Calculated properties

With HSE06 with spin–orbit coupling, we obtain for electrons in NaCl3 (Pnma) a Seebeck coefficient at 600 K and a carrier concentration of 1e+18 cm⁻³ of -792 uV/K, a Seebeck coefficient at 600 K and a carrier concentration of 1e+19 cm⁻³ of -593 uV/K, a Seebeck coefficient at 600 K and a carrier concentration of 1e+20 cm⁻³ of -395 uV/K and a Seebeck coefficient at 600 K and a carrier concentration of 1e+21 cm⁻³ of -198 uV/K.

With r2SCAN+rVV10, we obtain for β-potassium ditelluride a one-dimensional rms displacement of K atoms at 0 K of 0.069 Å and a one-dimensional rms displacement of Te atoms at 0 K of 0.050 Å.